Simulation summary

Q: What does GGA-PBEsol give for hexagonal NiIn2SnO6 in #187 (under biaxial strain of +1.2% in the (0001) plane)?
A: The cell length a is 3.546 Å, the length of lattice vector c is 11.47 Å, the volumetric mass density is 6.684 g cm⁻³, the mean nearest-neighbour distance is 2.006 Å, the shortest In–neighbor distance in the first coordination shell is 2.164 Å and the d_max from In to its first coordination shell is 2.537 Å.